DFT results

SnAgGeO5 (C2/c) was studied in DFT (r2SCAN), where its average spin moment per Ag atom including induced moments equals 1 Bohr magnetons.
Sr8AsN4 (C2/m) was studied in r²SCAN+rVV10, where its n(As 4s) per atom summed over filled states equals 1.8, its centroid of the occupied As 4s PDOS (EF = 0) equals -9.75 eV, its n(As 4p) per atom summed over filled states equals 4.8, its centroid of the occupied As 4p PDOS (EF = 0) equals -1.63 eV, its n(N 2p) per atom summed over filled states equals 4.8 and its centroid of the occupied N 2p PDOS (EF = 0) equals -1.51 eV.
Within r²SCAN shifted to the HSE06 gap, the cadmium zinc palladium fluoride CdZnPdF6 (P-31c) is found to have a static refractive index n(0) of 1.59, a high-frequency dielectric constant of 2.54, a refractive index at 589 nm of 1.61, a long-wavelength birefringence of 0.038, a birefringence (λ = 589 nm) of 0.040 and a Vd of 46.
the Zr-Rh-Au compound Zr2Rh2Au (P4/mbm) was studied in DFT (r2SCAN), where its lightness (L*) equals 74, its CIELAB a* equals 2, its CIE b* equals -2 and its chroma (C*ab) equals 3.
La4Ag (I4/mmm) was studied in DFT (r2SCAN), where its n(La 5d) per atom summed over filled states equals 2.3, its centroid of the occupied La 5d PDOS (EF = 0) equals -1.00 eV, its n(La 4f) per atom summed over filled states equals 0.1, its centroid of the occupied La 4f PDOS (EF = 0) equals -0.72 eV, its n(Ag 4d) per atom summed over filled states equals 9.7 and its centroid of the occupied Ag 4d PDOS (EF = 0) equals -4.99 eV.
the Hf-Mn-Ni compound Hf2MnNi3 (P63/mmc) was studied in DFT (r2SCAN), where its Mn spin moment magnitude (with SOC) equals 3.15 Bohr magnetons and its Ni spin moment magnitude (with SOC) equals 0.32 Bohr magnetons.
Within r²SCAN+rVV10, Cs2N3I (P4/mbm) is found to have an energy separation between the two highest valence bands of 0.00 eV.
Within DFT (r2SCAN), the Rh-Pd-Au-In compound RhPd2AuIn4 (R-3m) is found to have a n(Rh 4d) per atom summed over filled states of 8.6, a centroid of the occupied Rh 4d PDOS (EF = 0) of -2.33 eV, a n(Pd 4d) per atom summed over filled states of 9.4, a centroid of the occupied Pd 4d PDOS (EF = 0) of -3.33 eV, a n(Au 5d) per atom summed over filled states of 9.6 and a centroid of the occupied Au 5d PDOS (EF = 0) of -5.40 eV.
Within r²SCAN+rVV10, the barium magnesium phosphide BaMg2P2 (Fddd) is found to have a principal EFG component Vzz at the Ba site of 9.61 ×10²¹ V/m², a barium electric field gradient (EFG) asymmetry parameter of 0.75, a magnitude of CQ(Ba) of 54.8 MHz, a position of the highest-frequency peak in the barium NQR spectrum of 29.9 MHz, a principal EFG component Vzz at the Mg site of -0.66 ×10²¹ V/m² and a magnesium electric field gradient (EFG) asymmetry parameter of 0.77.
Within DFT (r2SCAN), Ba2Pt4AuGa3 (P-4m2) is found to have a minimum Pt–Ga interatomic distance of 2.52 Å, a minimum Pt–Au interatomic distance of 2.72 Å and a minimum Ba–Pt interatomic distance of 3.39 Å.
Within DFT (r2SCAN), CaPdP (P-6m2) is found to have a resistivity × MFP, worst axis of 530 ×10⁻¹⁶ Ω m².
Within DFT (r2SCAN), the Sr-Ni-Sn compound Sr2NiSn6 (Amm2) is found to have a DOS at the Fermi level (SOC included) of 0.39 per eV per atom.
Within r²SCAN+U+rVV10, the potassium lead cobalt chloride KPbCoCl5 (C2/c) is found to have an electron DOS mass mde of 12 mₑ, an effective density of states for electrons at T = 300 K of 1.1e+21 cm^-3, a gap to the next-higher conduction band in the same spin channel of 0.00 eV, a mh* of 2.6 mₑ, a valence band DOS mass of 4.5 mₑ and a VB effective density of states at 300 K of 2.4e+20 cm^-3.
TaRbTeO6 (P-31c) was studied in DFT (r2SCAN), where its average Bader volume per Rb atom equals 27.4 Å3, its average Bader volume per Ta atom equals 9.3 Å3, its average Bader volume per Te atom equals 8.7 Å3 and its average Bader volume per O atom equals 16.6 Å3.
Within DFT (r2SCAN), the Pd-Al-Sn compound Pd2AlSn4 (R-3m) is found to have a shear elastic modulus of 28.3 GPa, a Young's modulus of 76.5 GPa, a Poisson's ratio σ of 0.35, a crystal density of 7.72 g/cm³, a bulk modulus −V(∂P/∂V) of 85.4 GPa and an elastic anisotropy index Aᵁ of 0.61.
LiTi3O6 (Cm) was studied in r²SCAN+U, where its magnetic moment equals 0.00 μB per atom.
Within DFT (r2SCAN), Li5PSe4F2 (Amm2) is found to have an electron band mass of 0.59 mₑ.
Within DFT (r2SCAN), the Ta-Fe-Ru compound Ta6Fe5Ru (Cmmm) is found to have a ΔEf of -0.12 eV/atom.
LaScCu2 (P4/mmm) was studied in DFT (r2SCAN), where its R(450 nm) equals 51 %, its R(550 nm) equals 49 %, its R(633 nm) equals 51 % and its R(650 nm) equals 51 %.
Within DFT (r2SCAN), the Nb-Ag compound Nb5Ag (Cmmm) is found to have an imaginary part of the dielectric constant due to interband transitions at 0.5 eV of 100, an imaginary part of the dielectric constant due to interband transitions at 0.75 eV of 74, an imaginary part of the dielectric constant due to interband transitions at 1 eV of 63, an imaginary part of the dielectric constant due to interband transitions at 1.25 eV of 49, an imaginary part of the dielectric constant due to interband transitions at 1.5 eV of 39 and an imaginary part of the dielectric constant due to interband transitions at 2 eV of 28.
Within DFT (r2SCAN), the Ca-Pd-Zn-Sn compound CaPd4ZnSn2 (R-3m) is found to have an energy width ΔE of the hyperbolic window of 0.00 eV and an average interband contribution to Im(ε) in the 800–2500 nm range of 16.
the Ca-Ag-Zn compound CaAgZn (Ima2) was studied in DFT (r2SCAN), where its plasma energy ħω_p equals 4.47 eV, its rms band velocity at the Fermi level equals 5.60 ×10⁵ m/s, its product of resistivity and mean free path equals 15.3 ×10⁻¹⁶ Ω m², its lowest Drude plasma frequency equals 3.72 eV, its largest principal value of ωp equals 5.16 eV and its ρ0λ along the best axis equals 11.8 ×10⁻¹⁶ Ω m².
the Sr-Zn-Al compound SrZn3Al4 (P4/mmm) was studied in DFT (r2SCAN), where its magnitude of CQ(Al) equals 2.45 MHz and its position of the highest-frequency peak in the aluminum NQR spectrum equals 0.733 MHz.
RbNpSbO6 (Imma) was studied in r²SCAN shifted to the HSE06 gap, where its static refractive index n(0) equals 1.97, its high-frequency dielectric constant equals 3.87, its refractive index at 589 nm equals 2.04, its long-wavelength birefringence equals 0.026, its birefringence (λ = 589 nm) equals 0.042 and its Vd equals 18.
the V-Mo-Fe compound V6MoFe (Cmmm) was studied in DFT (r2SCAN), where its absorption cross section per unit volume of a small sphere in water from 400 to 700 nm equals 11 μm²/μm³ and its absorption cross section per unit volume of a small sphere in water from 700 to 1350 nm equals 3.7 μm²/μm³.
the Y-Cu-Zn compound Y2Cu2Zn (P4/mbm) was studied in DFT (r2SCAN), where its imaginary part of the dielectric constant due to interband transitions at 3 eV equals 11 and its imaginary part of the dielectric constant due to interband transitions at 5 eV equals 5.8.
LiSnS2 (R-3m) was studied in DFT (r2SCAN), where its theoretical band gap in the presence of spin-orbit coupling equals 0.00 eV.
K2BF6 (Cm) was studied in r²SCAN shifted to the HSE06 gap, where its direct optical absorption onset E_onset at 1 μm⁻¹ equals 4.90 eV, its theoretical optical absorption onset relative to Eg equals 0.23 eV, its direct optical absorption onset E_onset at 10 μm⁻¹ equals 4.94 eV, its direct-transition absorption coefficient α(589 nm) equals 0.00 per μm and its ideal solar cell efficiency for a 0.5 μm thick absorber with direct absorption only equals 0.0 %.
the silver bismuth titanium selenide Ag3Bi3TiSe8 (R-3m) was studied in r²SCAN+rVV10, where its energy separation between the two highest valence bands equals 0.31 eV.
the Cu-Ag-Au compound Cu3Ag2Au4 (C2/m) was studied in DFT (r2SCAN), where its plasma energy ħω_p equals 7.71 eV, its rms band velocity at the Fermi level equals 11.5 ×10⁵ m/s, its product of resistivity and mean free path equals 9.79 ×10⁻¹⁶ Ω m², its lowest Drude plasma frequency equals 7.39 eV, its largest principal value of ωp equals 8.03 eV and its ρ0λ along the best axis equals 9.12 ×10⁻¹⁶ Ω m².
Within r²SCAN+rVV10, the barium bismuth manganese sulfide Ba2BiMnS5 (Cmc21) is found to have a theoretical minimum direct band gap of 0.26 eV and a theoretical band gap in the presence of spin-orbit coupling of 0.15 eV.
the magnesium tin telluride MgSn3Te4 (P4/mmm) was studied in r²SCAN+rVV10, where its principal EFG component Vzz at the Mg site equals -0.78 ×10²¹ V/m², its magnesium electric field gradient (EFG) asymmetry parameter equals 0.00, its magnitude of CQ(Mg) equals 3.76 MHz and its position of the highest-frequency peak in the magnesium NQR spectrum equals 1.13 MHz.